{"compound": "tetragonal Hf3Zn2", "space_group": "P4/mmm", "system": "(101) facet, slab thickness = 6.3 Å", "method": "optPBE-vdW", "DOS within ~0.2 eV of EF [states/eV per atom]": 1.117}
{"compound": "Ta2W3", "system": "thin film exposing the (001) face, parent-cubic {100} orientation, thickness of about 8 Å, with replacement of the outermost tungsten by molybdenum", "method": "HSE12s", "DOS within ~0.2 eV of EF [states/eV per atom]": 1.343}
{"compound": "tetragonal Y5AuCu4", "space_group": "P4/mmm", "system": "(101) facet, slab thickness = 10.2 Å", "method": "N12", "DOS within ~0.2 eV of EF [states/eV per atom]": 0.704}
{"compound": "cubic Y2CoZn", "space_group": "Fm-3m", "system": "(110) facet, slab thickness = 9.6 Å", "method": "DFT (r2SCAN)", "DOS within ~0.2 eV of EF [states/eV per atom]": 0.930}
{"compound": "Rh2Pd3", "system": "thin film exposing the (0001) face, parent-cubic {111} orientation, thickness of about 11 Å, with replacement of the outermost rhodium by ruthenium", "method": "HISS", "DOS within ~0.2 eV of EF [states/eV per atom]": 0.843}
{"compound": "orthorhombic WCrB", "space_group": "Immm", "system": "(100) facet, slab thickness = 4.6 Å", "method": "DFT (PBEsol)", "DOS within ~0.2 eV of EF [states/eV per atom]": 1.099}
{"compound": "Cu3Si", "space_group": "P63/mmc", "method": "BEEF-vdW", "DOS within ~0.2 eV of EF [states/eV per atom]": 0.264}
{"compound": "trigonal Hf3NbAl2", "space_group": "P-3m1", "method": "r2SCAN+D3(BJ)", "DOS within ~0.2 eV of EF [states/eV per atom]": 0.838}
{"compound": "Zr2NbAg", "system": "thin film exposing the (110) face, ~7 Å thick, outermost Ag replaced by Li", "method": "rMS-RPBEl", "DOS within ~0.2 eV of EF [states/eV per atom]": 1.348}
{"compound": "Pd4AuCu", "system": "thin film exposing the (110) face, ~12 Å thick, outermost Au replaced by Li", "method": "optPBE-vdW", "DOS within ~0.2 eV of EF [states/eV per atom]": 1.265}
{"compound": "tetragonal Fe3Co2", "space_group": "I4/mmm", "system": "(001) facet, slab thickness = 21.1 Å", "method": "DFT (r2SCAN)", "DOS within ~0.2 eV of EF [states/eV per atom]": 0.589, "DOS spin polarization near EF [%]": -54.15, "largest on-site spin moment [Bohr magnetons]": 3.178}
{"compound": "tetragonal TiTa4Mn5", "space_group": "P4/mmm", "method": "DFT (PBEsol)", "DOS within ~0.2 eV of EF [states/eV per atom]": 0.616, "Hill-averaged shear modulus GH [GPa]": 100.9, "VRH Young's modulus [GPa]": 266.0, "elastic stiffness constant C11 [GPa]": 458.1, "elastic stiffness constant C12 [GPa]": 139.6, "elastic stiffness constant C13 [GPa]": 135.8}
{"compound": "Ag5Cu3", "space_group": "I4mm", "system": "(100) surface, 3.9 Å film", "method": "r2SCAN+SOC", "remark": "doubtful", "DOS within ~0.2 eV of EF [states/eV per atom]": 0.265}
{"compound": "CaIrP", "system": "thin film exposing the (100) face, thickness t ≈ 8 Å (ordered-cell indices), Ba substitution at the outermost Ca sites", "method": "DFT (PBEsol)", "DOS within ~0.2 eV of EF [states/eV per atom]": 0.477, "DOS spin polarization near EF [%]": 8.38, "largest on-site spin moment [Bohr magnetons]": 0.011}
{"compound": "Hf2AlC MAX phase", "space_group": "P63/mmc", "system": "(10-10) surface, 5.6 Å film", "method": "DFT (r2SCAN)", "DOS within ~0.2 eV of EF [states/eV per atom]": 0.725}
{"compound": "tetragonal FeCo4", "space_group": "I4/m", "system": "(101) facet, slab thickness = 7.6 Å", "method": "TASK", "DOS within ~0.2 eV of EF [states/eV per atom]": 0.856, "DOS spin polarization near EF [%]": -67.79, "largest on-site spin moment [Bohr magnetons]": 3.212}
{"compound": "cubic Y2RhPd", "space_group": "Fm-3m", "system": "(110) facet, slab thickness = 7.3 Å", "method": "r2SCAN+SOC", "remark": "doubtful", "DOS within ~0.2 eV of EF [states/eV per atom]": 0.709}
{"compound": "orthorhombic Sc3NiCu2", "space_group": "Cmmm", "system": "(010) facet, slab thickness = 20.2 Å", "method": "r2SCAN+rVV10", "DOS within ~0.2 eV of EF [states/eV per atom]": 0.724}
{"compound": "Mg2Sc3Pd4", "system": "thin film exposing the (0001) face, thickness t ≈ 9 Å (ordered-cell indices), Hf substitution at the outermost Sc sites", "method": "hybrid DFT (HSE06)", "DOS within ~0.2 eV of EF [states/eV per atom]": 0.667}
{"compound": "L10 CoNi", "space_group": "P4/mmm", "method": "PBEsol+SOC", "DOS within ~0.2 eV of EF [states/eV per atom]": 1.147, "largest on-site spin moment [Bohr magnetons]": 1.648, "largest magnitude of the atomic orbital moment μL [Bohr magnetons]": 0.071, "observed": "CoNi (Fm-3m): ordered moment 1.8 μB (for Co, neutron diffraction)"}
{"compound": "tetragonal LaSc2Al2", "space_group": "P4/mbm", "system": "(100) facet, slab thickness = 12.8 Å", "method": "DFT (PBEsol)", "DOS within ~0.2 eV of EF [states/eV per atom]": 1.221}
{"compound": "tetragonal TaPd", "space_group": "P4/nmm", "system": "(110) facet, slab thickness = 11.6 Å", "method": "r2SCAN+SOC", "DOS within ~0.2 eV of EF [states/eV per atom]": 0.706}
{"compound": "orthorhombic V2Rh3", "space_group": "Immm", "system": "(010) facet, slab thickness = 3.6 Å", "method": "DFT (PBEsol)", "DOS within ~0.2 eV of EF [states/eV per atom]": 0.937}
{"compound": "orthorhombic Mg6Ga5Al", "space_group": "Immm", "system": "(001) facet, slab thickness = 6.4 Å", "method": "DFT (r2SCAN)", "remark": "doubtful", "DOS within ~0.2 eV of EF [states/eV per atom]": 0.312}